Mn2HgTe3 [Imm2] by r²SCAN+rVV10 (remark: not the ground state) => calculated bandgap 0.46 eV
NbSSe, free-standing 2D crystal, in-plane uniaxial ε = +1.5%, ⊥ shortest lattice translation by GGA-PBE (remark: doubtful) => workfunction 5.64 eV